DFT results

When Zr2Sn2FeCo (P4212) is calculated with DFT-PBEsol, the cell volume per atom is 17.3 Å3/atom. When Ca3FeN3 (Cmcm) is calculated with DFT-r2SCAN, the cell volume per atom is 15.2 Å3/atom. When NbZr5C5 (C2/m, No. 12) is calculated with DFT-PBEsol, the cell volume per atom is 13.5 Å3/atom. We ran DFT-PBEsol on CdSnBeSe3 (P21/m) and found that its cell volume per atom is 24.5 Å3/atom. When PbSnGe3Si (Cm, No. 8) is calculated with DFT-PBEsol, the cell volume per atom is 26.8 Å3/atom. When Co8Nb3Ta (Imm2, No. 44) is calculated with DFT-PBEsol, the cell volume per atom is 12.2 Å3/atom. When BaAgSF (P4/nmm) is calculated with PET-OMat-S (machine-learned potential), the cell volume per atom is 21.7 Å3/atom. When Bi2BaO4 (C2/m, No. 12) is calculated with rev-vdW-DF2, the cell volume per atom is 19.3 Å3/atom. When In12Se3S (R-3m, No. 166) is calculated with PET-OMat-S (machine-learned potential), the cell volume per atom is 28.0 Å3/atom. When Zr3Zn4In2 (C2/m) is calculated with r²SCAN+D3(BJ)-ATM, the cell volume per atom is 18.4 Å3/atom. We ran DFT-HSE06 on HfLi2K2Se4 (C2/m, No. 12) and found that its cell volume per atom is 24.4 Å3/atom. We ran DFT-r2SCAN on MoYN3 (C2/c, No. 15) and found that its cell volume per atom is 14.9 Å3/atom. We ran DFT-HSE06 on AgAlTeSe (I212121) and found that its cell volume per atom is 27.7 Å3/atom. When PdNb4Ta5 (P4/mmm, No. 123) is calculated with DFT-r2SCAN, the cell volume per atom is 17.7 Å3/atom. We ran DFT-r2SCAN on BeLi2GeSe4 (I-4, No. 82) and found that its cell volume per atom is 21.7 Å3/atom. We ran DFT-PBEsol on Ni4CaBaGe2 (P-6m2, No. 187) and found that its cell volume per atom is 18.5 Å3/atom. When Cd3SSe2 (Cc, No. 9) is calculated with MACE-MPA-0 (machine-learned potential), the cell volume per atom is 28.9 Å3/atom. We ran PET-MAD-S 1.6 (machine-learned potential) on Sn4PtPd (P4/mmm, No. 123) and found that its cell volume per atom is 22.9 Å3/atom. When Al2InP2As (Imm2, No. 44) is calculated with PET-OMAD-S (machine-learned potential), the cell volume per atom is 22.8 Å3/atom. When PtNi3Co4W4Ti4 (Immm, No. 71) is calculated with MACE-MPA-0 (machine-learned potential), the cell volume per atom is 13.5 Å3/atom. When Cu5Pt6W (Cmmm, No. 65) is calculated with EAM (force field) (remark: doubtful: it relaxed to a cell whose proportions differ from the given one's by over 8%), the cell volume per atom is 13.5 Å3/atom. When γ′-PtFe3N is calculated with PET-OMat-S (machine-learned potential), the cell volume per atom is 11.5 Å3/atom. When Ag4Ni4Mg (I4/mmm, No. 139) is calculated with DFT-PBEsol, the cell volume per atom is 13.8 Å3/atom. We ran DFT-r2SCAN on Al5W2 (P4/mbm, No. 127) and found that its cell volume per atom is 16.2 Å3/atom.